First-principles data

- Na3Rh2VS6 in #12: r²SCAN volume 17.8 Å³ per atom
- CaHfZn17 in R3m: r²SCAN volume 15.1 Å³ per atom
- AcRhRuO6 in P312: r²SCAN volume 13.9 Å³ per atom
- Mg14HfAl in Amm2: r²SCAN volume 21.8 Å³ per atom
- YMgPd4 in #216: r²SCAN volume 17.7 Å³ per atom
- Ba2SeO5 in I4mm: r²SCAN volume 17.1 Å³ per atom
- NaPbMnO4 in Imma: r2SCAN+U volume 13.4 Å³ per atom
- GdAu2Zn3 in P6/mmm: r²SCAN volume 18.1 Å³ per atom
- BaAsN in #12: r2SCAN+rVV10 volume 27.4 Å³ per atom
- Pd5Ag2Au5 in #12: r²SCAN volume 16.3 Å³ per atom
- SrCu4BiP2 in #123: r²SCAN volume 18.5 Å³ per atom
- Ba4SrPt in Cmcm: r²SCAN volume 54.9 Å³ per atom
- Ti3Sn in Pm-3m: r²SCAN volume 18.4 Å³ per atom
- CsPbTbCl6 in #149: r2SCAN+rVV10 volume 36.6 Å³ per atom
- C17H10AgF5N4O2 in #2: r2SCAN+rVV10 volume 10.2 Å³ per atom
- K6Po2Se in #71: r2SCAN+rVV10 volume 43.8 Å³ per atom
- TaRuRhPd in #47: r²SCAN volume 14.6 Å³ per atom
- KBi3O4I2 in #38: r²SCAN volume 22.9 Å³ per atom
- U2O2Se in #164: r²SCAN volume 18.8 Å³ per atom
- Tb3MnB7 in #63: r²SCAN volume 11.6 Å³ per atom
- V5S8 in #149: r2SCAN+rVV10 volume 16.1 Å³ per atom
- BaCa2EuSb2O in #107: r2SCAN+rVV10 volume 28.5 Å³ per atom
- V4AuSnC2 in P-6m2: r²SCAN volume 12.9 Å³ per atom
- Ni3RuPt12 in #123: r²SCAN volume 14.5 Å³ per atom